Simulation summary

According to WC, GaMnPd₂ (Fm3̄m, #225) (constrained to the Co₂MnGa lattice) has a magnetic moment per atom of 0.92 μB per atom.
At the r2SCAN-L level, LaBa₂SbO₆ (P4/mmm, #123) (constrained to the Ba₂TlSbO₆ lattice) shows a density of states N(E) averaged over approximately E_F ± 0.2 eV of 0.189 states/eV per atom.
According to MACE-MPA-0 (machine-learned potential), ZrCdO₃ (R3̄, #148) has a softest optical mode frequency at q = 0 (negative if unstable) of 102.4 cm⁻¹.
At the PET-OMat-S (machine-learned potential) level, Nb₅TaN₆ (Amm2, #38) shows a B_0 of 321 GPa.
According to r2SCAN+D3(BJ), Sn₂HfSSe₅ (P3m1, #156) (-1.5% strain applied along the [11̄00] axis) has a hole effective mass (harmonic mean over directions) of 0.500 mₑ, an energy difference ΔE with respect to the unstrained lattice of 2.106 meV per atom and a stress along the uniaxial loading direction (positive for tension) of -1.734 GPa.
At the LDA level, Co₅Fe (Cmmm, #65) shows a density of states N(E) averaged over approximately E_F ± 0.2 eV of 1.132 states/eV per atom, a DOS spin polarization near E_F of -60.09 % and a maximum site-projected spin moment of 2.516 Bohr magnetons.
At the r²SCAN level, K₃SbO₄ (P4̄3n, #218) (-4.5% (001) biaxial strain, out-of-plane dimension fixed) shows an electron band mass of 0.50 mₑ.
According to LDA, Lu4AsTe3 (Cmmm) (at 0.5 GPa) has a density of states N(E) averaged over approximately E_F ± 0.2 eV of 0.405 states/eV per atom.
According to LAK, ordered Ge₁.₅Si₀.₅C (Imm2, #44) (at p = 5 GPa) has a computed VBM–CBM gap of 0.00 eV.
At the PET-MAD-S 1.6+D3(BJ) (machine-learned potential) level, TlScK₂Br₆ (R3, #146) shows a formation enthalpy of -1.96 eV atom⁻¹.
At the r²SCAN level, ordered Hg₀.₈Cd₀.₂S₀.₆Se₀.₄ (R3m, #160) shows a computed VBM–CBM gap of 0.00 eV.
At the PET-OMat-S (machine-learned potential) level, In₂ZnGeAs₄ (I4̄2m, #121) shows a single-crystal elastic constant C44 of 39.05 GPa, a Hill-averaged Poisson ratio of 0.265, a polycrystalline longitudinal sound velocity of 4.222 km s⁻¹, a polycrystalline shear wave velocity of 2.387 km s⁻¹ and a Debye temperature from elastic constants of 264.9 K.
At the r²SCAN level, NaCa3Ta4N8 (R-3m) (+1.5% uniaxial strain along [11-20]) shows a density of states N(E) averaged over approximately E_F ± 0.4 eV of 0.301 states/eV per atom, an energy difference ΔE with respect to the unstrained lattice of 3.110 meV per atom and a stress along the uniaxial loading direction (positive for tension) of 5.651 GPa.
At the MACE-MPA-0 (machine-learned potential) level, Pt₂CoMo (P4/mmm, #123) (remark: without LO-TO splitting) shows a highest phonon wavenumber at q = 0 (without LO–TO splitting) of 189 cm⁻¹.
At the HSE level, Na₃P (Pm3̄m, #221) shows a formation enthalpy of -0.27 eV atom⁻¹. Experiment gives Na3P (Na3As type, P63/mmc) a formation enthalpy of -32 kcal/mol.
At the rev-vdW-DF2 level, HfS2Br2 (C2/m) (+3% biaxial strain in the (001) plane) shows a mean in-plane stress σ_∥ (positive = tensile) of 2.425 GPa.
At the rVV10 level, C₅H₃BrN₂Se₂ (P1, #1) (at p = 4 GPa) shows an electron band mass of 0.84 mₑ.
According to r²SCAN, Al₄CoGd (Cmcm, #63) has a magnetic moment per atom of 1.17 μB per atom.
At the TM level, Ga₂TiMg (P4/mmm, #123) shows a volume of 15.9 Å³ per atom.
According to r²SCAN, Ag8Ga (I4/mmm) (remark: doubtful) has a density of states N(E) averaged over approximately E_F ± 0.2 eV of 0.288 states/eV per atom.
According to GGA-PBEsol, Pd₃Se₄ (Fd3̄m, #227) has a softest optical mode frequency at q = 0 (negative if unstable) of 80.74 cm⁻¹.
At the r²SCAN level, Pd₄MnSc₅ (P4/mmm, #123) (spins antiparallel between neighbouring (001) planes) (remark: doubtful) shows a maximum site-projected spin moment of 3.872 Bohr magnetons and an energy referenced to the solution from a ferromagnetic initial guess of -18.83 meV per Mn atom.
According to GGA-PBEsol, In2MnZnF6 (Fm-3m) (-3% uniaxial strain along [110]) has a magnetic moment per atom of 0.50 μB per atom.
According to AM05, CaZnSeTe (R3m) (remark: doubtful) has a hole effective mass (harmonic mean over directions) of 1.029 mₑ.